Calculated properties

CCSD(T)//ωB97X-D3(BJ) predicts that the electron-attachment-induced fragmentation of vapor-phase ZnCl(NH₂) into Zn(NH₂)⁻ and neutral Cl (remark: not checked against measurements) has a reaction threshold energy from thermochemistry at 0 K of 3.44 eV.
RPBE//rev-vdW-DF2 gives the reaction Co(Me-amd)2(g) + 2 SiH3N(CH3)2(g) → CoSi2(s) + 2 CH3NC(CH3)NCH2(g) + 2 CH3NCH2(g) + 5 H2(g) (Me-amd: N,N'-dimethylacetamidinate) (remark: this method missed its lab check, putting depositions too far uphill) a reaction energy from total electronic energies of 2.44 eV, a free energy change of the reaction at 200 °C, 1 bar of each gas of -1.83 eV, a free energy change of the reaction at 300 °C, 1 bar of each gas of -2.56 eV and a free energy change of the reaction at 400 °C, 1 bar of each gas of -3.29 eV.
r2SCAN + transition-state theory with a kT/h prefactor predicts that an O₂Si≡Si• centre near the SiO₂/Si(110) interface (1.4 Å into the amorphous SiO2 from interface 1, total charge 0, reaction: Si-H → bare Si + H in a nearby bond) (remark: one path at one site in one model; the bonds that change differ from those named; a lower spin state wasn't relaxed; the same calculation in HSE06 missed its lab check) has a log10 kf (kf in s⁻¹, ZPE-corrected) at 125 °C of -25.1, a log10 kf (kf in s⁻¹, ZPE-corrected) at 400 °C of -9.4, a log10(k_reverse [s⁻¹]) at 125 °C, incl. ZPE of 6.7 and a log10(k_reverse [s⁻¹]) at 400 °C, incl. ZPE of 9.4.
rev-vdW-DF2 gives acac adsorbed on Ni(111) (acac: acetylacetonate) a net Bader charge of the adsorbate of -0.93 e, a work function change upon adsorption at one adsorbate per 0.85 nm² of -1.04 eV and a maximum harmonic vibrational wavenumber of the adsorbate of 3040 cm^-1.
PBE0-D3(BJ)//ωB97X-D3(BJ) gives gaseous SiH2(OMe)2 (name: dimethoxysilane) (remark: not checked against measurements) a VIE of 10.25 eV and an adiabatic IP of 9.72 eV.
optB88-vdW//r2SCAN+rVV10 gives H2 adsorbed on a full inhibitor layer of HCOOH (bound by HCOOH + OH* → CHO2* + H2O; 1.4 per nm²) on SiOCH, modeled as methylated amorphous SiO₂ with 2.8 Si-CH₃ and 1.4 OH per nm² (cell footprint 1.45 nm²) (remark: r2SCAN+rVV10 missed its lab check on layers' densities and losses; one patch of a glass that a learned potential made; the slab may have a lower form) an energy of molecular adsorption, with negative values meaning bound of -0.13 eV.
HSE06 (relaxed in HSE06) predicts that O_i in amorphous InGaZnO₄ with a low mass density of 5.53 g/cm³ (at a site where it rests at charge 0 as a peroxide ion, with O bonded to Zn at 2.00 Å, In at 2.12 Å, Zn at 2.35 Å, In at 2.64 Å, and O bonded to In at 2.09 Å) (remark: a learned potential made the glass; not checked against measurements, and a related check on crystals missed; one site in one model) has a (0/-) thermodynamic transition level below the conduction band edge of 1.31 eV, a (-/2-) thermodynamic transition level below the conduction band edge of 1.76 eV, a (0/2-) thermodynamic transition level above the valence band edge of 1.07 eV, an acceptor ionization energy (0/-) of 1.29 eV and a (-/2-) thermodynamic transition level above the valence band edge of 0.85 eV.
r2SCAN+rVV10 gives single Li atom on free-standing graphene with a C monovacancy (remark: not checked against measurements) a penetration barrier through the sheet from the landing site of 2.77 eV.
r2SCAN+rVV10//rev-vdW-DF2 predicts that CCH₂OH* + O* -> CCHOH* + OH* on Ru (0001) (remark: not checked against measurements) has a reaction energy for separately adsorbed reactants and products of 0.36 eV.
r2SCAN+rVV10 gives the reaction Ru(dmbd)(CO)3 → C9H9O3Ru* + H* (by C-H scission; Ru(dmbd)(CO)3 = tricarbonyl(2,3-dimethylbutadiene)ruthenium) on bare (110) face of tungsten (cell footprint 1.13 nm²) a dTS(C–H) of the bond cleaved in the reaction of 1.53 angstrom and a lower limit of the transition-state imaginary frequency of 1062 cm^-1.
r2SCAN meta-GGA gives H bound to the Al vacancy in AlRh (Pm3̄m) (H coordinated by 2 Rh and 1 Al, vacancy formation energy included, H referenced to H₂ gas and removed Al to elemental Al) (remark: not checked against measurements) an energy of solution ΔE_sol (ZPE not included) of 2.49 eV and a heat of solution with zero-point correction of 2.52 eV.
HSE06 on r2SCAN geometries gives an O vacancy (charge +1; the missing O was bonded to 3 In and 1 Ga; nearest metals In at 1.6 Å, Ga at 2.0 Å, In at 2.5 Å, In at 2.7 Å and Zn at 3.3 Å) in amorphous In-Ga-Zn oxide (In:Ga:Zn = 3:2:1) (remark: not checked against measurements; a learned potential made the glass; it may ionize in a larger cell; this form is never the stable one in HSE06) an overall ESR hyperfine broadening from In, Ga and H nuclei (standard deviation σ) of 351.6 mT, a second-moment width √M2 of the full In, Ga and H ESR hyperfine envelope omitting the nucleus with the largest share of M2 of 85.7 mT and a spin participation ratio (as a fraction of a cell of about 170 atoms) of 0.106.